Computed values

We ran ωB97M-V/C-PCM//B3LYP-D4 on the cleavage by aqueous HF of the Si–N bond of SiF2-NH in cyclic SiF2NH(SiH2NH), a cluster model for silicon nitride (3 additional explicit water molecules, 1 M etchant, associative mechanism) (remark: this method missed its lab check; in ωB97M-V/SMD it lies below a neighboring minimum, so is no barrier from that side) and found that its free energy at 25 °C of the second activated complex (2 hydrogen transfers) relative to the sum of the individual reactant free energies is 26.0 kJ/mol and its Gibbs free energy of TS3 (Si-N bond cleavage) relative to the separated reactants at 25 °C is -74.6 kJ/mol.
When N on O's site next to Zr on In's site in bixbyite In2O3 (space group Ia-3) (in its lowest form at each charge) is calculated with DFT-HSE06 (remark: the pair may not be bound; its two charges lie on unlike sites or axes; not checked against measurements), the (2+/0) charge transition level above the VBM is 1.46 eV, the pressure derivative of the (+2/0) level position above the valence-band maximum is -10 meV/GPa and the ∂(E_CBM − ε(+2/0))/∂P is 47 meV/GPa.
We ran LAK on r2SCAN geometries on a Zn atom (bonded to 4 O; to 5 O without the defect; 2.33 Å from the defect) at an O vacancy (charge +2; the missing O was bonded to 1 Ga and 3 Zn; nearest metals Zn at 2.1 Å, Zn at 2.3 Å, Ga at 2.9 Å, Zn at 2.9 Å and Zn at 3.4 Å) in amorphous InGaZnO_x (In/Ga/Zn molar ratio 1/1/2) (remark: such values missed their lab check; a learned potential made the glass) and found that its electric quadrupole interaction constant C_Q(⁶⁷Zn) is -16.5 MHz.
We ran ωB97M-V//ωB97X-D3(BJ) on the encounter complex for gas-phase conversion of TaHF4 and AlH3 into TaH2F3 and AlH2F by ligand exchange (singlet spin state) (remark: not checked against measurements) and found that its H(298 K) − ΣH(free reactants, 298 K) is -103.6 kJ/mol.
When the etch step (*O)SiF(CH3)2 + H2O(g) → *OH + SiF(CH3)2(OH)(g) (H2O breaking the last Si-O back bond) on α-cristobalite SiO2(101) surface with 4.9 single silanols/nm² (simulation cell of 1.63 nm²) is calculated with HSE06-D3(BJ)//r2SCAN+rVV10, the lowest unoccupied energy level of the slab relative to vacuum after the reaction step and removal of any gaseous product is -1.45 eV.
When an O atom (bonded to 1 In and 2 Ga at 1.85 to 2.14 Å) in amorphous InGaZnO_x (In/Ga/Zn molar ratio 1/4/1) (quenched structure 6, no defects) is calculated with DFT-r2SCAN (remark: such values missed their lab check; a learned potential made the glass), the NQCC C_Q for ¹⁷O is 5.16 MHz and the quadrupolar asymmetry parameter ηQ is 0.31.
We ran DFT-r2SCAN on InAlP2 (P-4m2) with Cd on 12.5% of the In sites (1.4×10²¹ cm⁻³) (ordered alloy, periodic array of neutral dopants, at the undoped r2SCAN lattice, no spin-orbit coupling) (remark: the same calculation in HSE06 missed its lab check) and found that its hole Drude effective mass is 0.736 m_0 and its unscreened plasma frequency is 1.60 eV.
When the reaction Mo(PF3)* → Mo* + PF3* on Mo/Si-terminated tetragonal MoSi2(110) is calculated with RPBE//rev-vdW-DF2 (remark: this method puts whole depositions too far uphill; a ligand is bound by another atom than usual), the reaction energy relative to isolated adsorbed species, without coadsorbate interactions is -0.02 eV.
When an O atom (bonded to 4 In; 3.35 Å from the defect) at an O vacancy (charge 0; the missing O was bonded to 1 In and 2 Zn; nearest metals Zn at 1.6 Å, Zn at 1.6 Å, In at 1.8 Å, In at 3.1 Å and In at 3.6 Å) in amorphous ternary oxide containing indium and zinc in a mole ratio of 5 to 1 is calculated with DFT-r2SCAN (remark: such values missed their lab check; a learned potential made the glass), the NQCC C_Q for ¹⁷O is 2.41 MHz and the quadrupolar asymmetry parameter ηQ is 0.67.
When the reaction HI* → H* + I* on Mo(110) precovered with 3.6 PF3 per nm² (1.12 nm² cell) is calculated with harmonic transition-state theory on RPBE//rev-vdW-DF2 (remark: any barrier to entering the layer is left out; the saddle is mainly another motion than the bond's breaking), the log10 γ (reaction probability per gas-phase collision with the surface, no blocking by the layer, 300 °C) is -0.1.
We ran HSE06 on r2SCAN geometries on an O atom (bonded to 2 Ga and 2 Zn at 1.94 to 2.05 Å) in amorphous ternary oxide containing gallium and zinc in a mole ratio of 1 to 2 (quenched structure 5, no defects) (remark: such values missed their lab check; a learned potential made the glass) and found that its NQCC C_Q for ¹⁷O is 3.14 MHz.
When an O atom (bonded to 1 In and 3 Ga; to 1 In and 2 Ga without the defect; 3.62 Å from the defect) at interstitial H (charge -1; as a hydroxyl; nearest metals Zn at 2.5 Å, In at 2.6 Å, In at 2.7 Å, In at 2.7 Å and In at 2.7 Å) in amorphous InGaZnO4 (cooled at 3 K/ps) is calculated with LAK on r2SCAN geometries (remark: such values missed their lab check; a learned potential made the glass; metals trap two of the electrons, and in HSE06 such forms are almost never as stable as charge +1; includes a lasting rearrangement of the glass), the NQCC C_Q for ¹⁷O is 2.15 MHz.
When the first transition state for Ga-N bond cleavage by F⁻ in the GaN cluster model GaF2(H2O)-NHGa(OH)2(H2O) in water (3 further explicit waters, etchant at 1 mol/L, a path on which the metal first binds the new group; at this point: Ga-F forms) is calculated with B3LYP-D4/C-PCM, the Ga-N bond distance (bond to the leaving group) is 1.955 Å, the magnitude of the imaginary wavenumber is 71 cm^-1, the r(Ga–F, forming) is 2.825 Å and the angle between the incoming and leaving groups at the reaction center is 77 deg.
We ran DFT-r2SCAN on V_O + F near the interface of amorphous Al2O3 on beta-Ga2O3(-201) (d_int = 3.1 Å (in a-Al2O3, from interface #1)) (remark: one site in one model; a lower structure may be missing; not checked against measurements) and found that its binding energy (positive if bound) relative to interstitial F 5.2 Å into the amorphous Al2O3 (Fermi level at the VBM of β-Ga2O3) is 2.66 eV, its binding energy (positive if bound) relative to interstitial F 5.2 Å into the amorphous Al2O3 (Fermi level at mid-gap of β-Ga2O3) is 2.66 eV and its binding energy (positive if bound) relative to interstitial F 5.2 Å into the amorphous Al2O3 (Fermi level at the CBM of β-Ga2O3) is 2.66 eV.
We ran RPBE on rescaled r2SCAN geometries on cleavage through a sheet of Ag on Cu sites in the (111) plane of Cu (space group Fm-3m) (6.03 Ag per nm² or 1 per 3 primitive cells of the plane, neutral cell, cut between atomic planes 2.06 Å apart) (remark: the same calculation in r2SCAN missed its lab check) and found that its change in relaxed work of separation per Ag atom (bulk-to-surface segregation energy, negative if embrittling) is -0.47 eV and its relaxed (W_sep − W_sep,pure)/W_sep,pure is -19.1 %.
When an O atom (in OH; bonded to H, and to 2 Ga of the surface) of the adsorbed product of the step H2O → OH* + H* (H2O dissociates at a bond to H) on β-Ga2O3 (010) surface without adsorbates (θ = 0.73 nm⁻²) is calculated with r2SCAN ΔSCF on r2SCAN+rVV10 geometries (remark: not checked against measurements; the surface is metastable, as it has a lower form; the product may have lower forms), the EB(O 1s) − EB(O 1s of O bonded to 2 H in gas-phase H2O) is -1.60 eV, the O 1s initial-state shift vs. O bound to 2 H in H2O(g) is 1.62 eV and the final-state component ΔE_final of the O 1s shift from O bonded to 2 H in H2O gas is -3.22 eV.
When rupture of the B-O bond in the BSG cluster model BF2-OSi(OH)3 by 2HF (aq) (associative reaction path, 1 M etchant as a preformed complex, 3 added explicit waters) is calculated with LC-ωPBE-D3(BJ)/SMD//B3LYP-D4 (remark: this method missed its lab check; no saddle was found, so a constrained structure stands in for it), the Gibbs free energy of TS3 (B-O bond cleavage) relative to the separated reactants at 25 °C is 46.9 kJ/mol.
We ran harmonic transition-state theory on optB88-vdW//rev-vdW-DF2 on Rh(CH2CHCH2)(CO)2* dissociation to Rh(CH2CHCH)(CO)2* + H* on the Si-terminated (011) surface of MnP-type RhSi, axes ordered b < a < c, with a precoverage of 12.6 Si per nm² (in-plane cell area 1.58 nm²) (remark: the same calculation in rev-vdW-DF2 missed its lab check on clean surfaces' barriers; the surface itself rearranges; the search may have missed a lower arrangement of the layer; may be too fast, as any rise to the separated fragments isn't counted) and found that its log₁₀ of the surface reaction probability per collision from the gas phase at 300 °C is 0.0.
When decohesion at a (111) layer of silver atoms substituting for rhodium in Rh (space group Fm-3m) (Γ_Ag = 4.0 nm⁻² (1 per 4 primitive 2D cells), cell charge q = 0, cleaved between atomic planes spaced by 2.19 Å) is calculated with PBEsol on rescaled r2SCAN geometries (remark: not checked against measurements; may be of another magnetic state), the change in unrelaxed cleavage energy per Ag atom with respect to the pristine crystal is -0.82 eV, the rigid-block cohesive strength estimated at the separation of maximum traction in r2SCAN is 33.3 GPa and the relative shift of the maximum traction from the pure-crystal value, estimated at the opening of maximum traction in r2SCAN is -11.9 %.
We ran HISS on Fe on the Y site in bixbyite Y2O3 (at the Y site with 6 O neighbors (average distance 2.28 Å), spin moment 4 μB in the +1 charge state and 5 μB in the 0 charge state) (remark: such values missed their lab check) and found that its FWHM at 0 K of the luminescence from electron capture by a centre of charge +1 is 0.68 eV.
We ran HSE06 at r2SCAN's lattice on W on Hf's site next to interstitial O in HfZrO4 (space group Pc) (polar orthorhombic phase, Hf and Zr in alternate (001) planes, charge 0, at a 3-fold site of O, C1 symmetry, local vibrational mode: the highest of 2, mainly a stretch of W-O) (remark: its lab check passed, but had no case like this) and found that its harmonic wavenumber is 858 cm^-1.
When the O–F complex (O_F–F_i) in fluorite CaF2 (charge -1, C3v symmetry, local vibrational mode: the 2nd highest of 3, 2-fold degenerate) is calculated with DFT-r2SCAN (remark: may lie within the host's longitudinal optical band), the maximum mode kinetic-energy share among the 3 F atoms at 2.47 Å from the defect F is 0.24, the mode kinetic energy fraction on the defect F is 0.15, the kinetic-energy weight of the mode on the F neighbor 2.47 Å from the defect's F that ranks 2nd of 3 such atoms is 0.15, the share of the mode's kinetic energy on an F 2.47 Å from the defect's F, the 3rd highest in share of 3 such is 0.15, the mode localization by kinetic energy fraction on the more strongly participating of 2 F neighbors 2.57 Å from the defect's F is 0.03 and the fraction of the mode's kinetic energy on an F atom 2.57 Å from the defect F (smaller fraction of 2 such atoms) is 0.02.
We ran DFT-HSE06 on the Cd–Sn complex (Cd_Ga–Sn_Ga) in hexagonal GaN (most stable geometry for each charge state) (remark: not checked against measurements) and found that its lowest eigenvalue of the elastic dipole tensor in charge state 0 (positive for lattice expansion) is 17.4 eV, its intermediate eigenvalue of the elastic dipole tensor in charge state 0 (positive for lattice expansion) is 18.5 eV and its largest eigenvalue of the defect force-dipole tensor at charge 0 (positive when the defect expands the lattice) is 18.8 eV.
When wurtzite GaN with P on 2.08% of the anion sites (stress-free, Ga48PN47 cell) is calculated with DFT-PBEsol (remark: the same calculation in HSE06 missed its lab check), the calculated E_gap (counting any defect levels) is 1.61 eV.